Calculated properties

When the (101) face of PtFe$_{5}$ (space group #65) is calculated with r²SCAN, the work function is 3.97 eV.

We ran r²SCAN on FeNbB (space group #189) and found that its formation energy is -0.51 eV/atom.

We ran r²SCAN on InZnAsTe (space group #29) and found that its formation energy is -0.47 eV/atom.

When AuGeTe (space group #31) is calculated with r2SCAN+rVV10, the exfoliation energy is 23.4 meV/Å² and the exfoliation energy without the dispersion term is 6.31 meV/Å².

We ran the study of a defect (r2SCAN, against HSE06's band edges) on the point defect $\mathrm{Ga_{Si}}$ in Si$_{19}$Te$_{8}$ (space group #161) and found that its defect's formation energy in mid-gap, under the growth that favours it is 0.60 eV.

When Nb$_{6}$Mn$_{3}$O$_{11}$ (space group #164) is calculated with r²SCAN, the elongation of the equilibrium shape is 1, the flatness of the equilibrium shape is 1.22, the mean surface energy of the equilibrium shape is 1.51 J/m² and the formation energy of a 5 nm particle is -2.218 eV per atom.

When the (11-21) surface of ZrReSi (space group P-62m) is calculated with the study of adsorption in HSE06 (starting from r2SCAN's structures) (remark: on one of two sides that nearly tie), the adsorption energy of H by HSE06 is -1.489 eV.

When InSbTe$_{4}$ (space group #12) is calculated with r2SCAN+rVV10, the density is 6.65 g/cm³, the energy above competing phases is 89 meV/atom, the cohesive energy is 2.72 eV/atom and the states at Fermi level is 0.45 per eV per atom.

When CaWN3 (space group C2/m) is calculated with DD-RSH-CAM with spin-orbit coupling, the calculated band gap is 1.65 eV.

We ran r²SCAN on Ir$_{7}$Ru$_{5}$ (space group #8) and found that its bulk modulus is 363 GPa.

We ran r2SCAN+rVV10 on ReBi$_{7}$Sb$_{24}$Se$_{48}$ (space group #8) and found that its formation energy is -0.27 eV/atom.

When the (001) face of In$_{2}$CuAsTe$_{2}$ (space group #119) is calculated with the study of adsorption in HSE06+D4 (starting from r2SCAN+rVV10's structures), the adsorption energy of H by HSE06+D4 is 1.36 eV.

We ran r²SCAN on the (11-3) surface of HfNi3Si2 (space group C2/m) (remark: on (11−3), with the saddle 0.70 eV below the gas) and found that its barrier to splitting gaseous H2O in r2SCAN is 0.00 eV.

When the (100) NaGaTe2 surface (space group I4/mcm, #140) is calculated with r²SCAN (remark: on (100), C next to Ga, H to Te), the barrier to splitting adsorbed CH4 in r2SCAN is 2.52 eV, the barrier to splitting gaseous CH4 in r2SCAN is 2.434 eV, the energy of CH4's fragments side by side in r2SCAN is 1.64 eV and the transition-state energy for splitting CH4 in r2SCAN is 2.43 eV.

When the (10$\bar{1}$0) face of MoZnN$_{2}$ (space group #186) is calculated with r2SCAN+rVV10, the surface energy is 2.92 J/m2.

We ran HSE06 on Ag$_{3}$SbS$_{4}$ (space group #31) and found that its magnetic moment is 0.00 μB/atom.

When MnCoMg$_{30}$O$_{32}$ (space group #123) is calculated with r2SCAN+U, the formation energy is -2.95 eV/atom.

We ran r2SCAN+rVV10 on SrAg2BiSb (space group P4/nmm) and found that its magnetic moment is 0.00 μB/atom.

We ran r2SCAN+rVV10 on the (10$\bar{1}$2) face of RuFe$_{3}$Sc$_{2}$ (space group #194) and found that its work function is 3.45 eV.

When the (151) surface of ZrRh (space group Cmcm) is calculated with r²SCAN, the work function is 3.84 eV.

When PtNbGe (space group #62) is calculated with r²SCAN, the density is 12.45 g/cm³, the energy above competing phases is -9 meV/atom, the cohesive energy is 5.91 eV/atom and the states at Fermi level is 0.53 per eV per atom.

When the (001) face of CuSc$_{3}$Si$_{2}$ (space group #62) is calculated with r²SCAN, the work function is 3.74 eV.

We ran r2SCAN+rVV10 on In$_{4}$SbSe$_{3}$ (space group #139) and found that its formation energy is -0.48 eV/atom.

When the (11$\bar{2}$6) face of Ni$_{8}$Zr$_{3}$Mg (space group #160) (without spin polarization) is calculated with r²SCAN, the surface energy is 2.18 J/m2.

We ran r²SCAN on BaSrO2 (space group R-3m) and found that its elongation of the equilibrium shape is 1.01, its flatness of the equilibrium shape is 1, its share of the equilibrium shape on its main form of face is 100 %, its mean surface energy of the equilibrium shape is 0.47 J/m², its formation energy of a 5 nm particle is -2.760 eV per atom and its sphericity of the equilibrium shape is 0.81.

When Co$_{12}$Mn$_{5}$Y$_{2}$ (space group #166) is calculated with r²SCAN, the density is 7.52 g/cm³, the energy above competing phases is 110 meV/atom, the cohesive energy is 4.32 eV/atom and the states at Fermi level is 0.42 per eV per atom.

We ran band alignment (HSE06, as a correction to r2SCAN+rVV10) on the (110) face of AlHg$_{2}$AgTe$_{4}$ (space group #121) (against: water) and found that its margin for making hydrogen at pH 7 by HSE06 is -0.51 eV, its margin for making oxygen at pH 7 by HSE06 is 0.25 eV and its limiting margin for splitting neutral water by HSE06 is -0.51 eV.

We ran r²SCAN on the (311) face of V$_{2}$Nb (space group #227) and found that its work function is 3.94 eV.

When YB3O6 (space group C2/c) is calculated with r2SCAN+rVV10, the volume is 9.5 Å³/atom.

When ZnGa2SiP4 (space group I-42m) is calculated with r²SCAN, the formation energy is -0.46 eV/atom.

We ran RPBE on the (0001) surface of CuGeAsSe (space group R3m) and found that its adsorption energy of H by RPBE is 0.41 eV, its adsorption energy of S by RPBE is 0.57 eV and its adsorption energy of H less that of S by RPBE is -0.15 eV.

When Be$_{2}$GeSiN$_{4}$ (space group #82) is calculated with r²SCAN, the electronic permittivity by r2SCAN is 4.60.